hydroxylated wurtzite ZnO(0001), with 5.6 bridging OH per nm², N atom (in C4H12InN2; bonded to 2 C and In) of the adsorbed product of the step O-H* + In(NMe2)3 → O-In(NMe2)2* + HNMe2, coverage 0.92 per nm²; HSE06 ΔSCF on r²SCAN+rVV10 geometries (remark: its lab check passed, but had no case like this; the slab has an unscreened polarization field; the slab's own field lowers the top's lines by roughly 0.2 eV against the substrate's; the product may have lower forms); N 1s BE (vs. E_vac of the adsorbate-free surface, one-point calibration to experiment): 400.45 eV